DFT results

Cl penetration TS at Ti₅Si₃(0001) (Si/Ti-terminated), 2.1 × 10¹⁴ Cl atoms/cm², between the preferred adsorption site and the preferred site up to 2.15 Å below the surface / rev-vdW-DF2 / vertical offset of Cl above the highest atoms of the clean substrate: 0.04 angstrom / shortest Cl–Ti distance: 2.23 angstrom / QTAIM charge of Cl: -0.87 e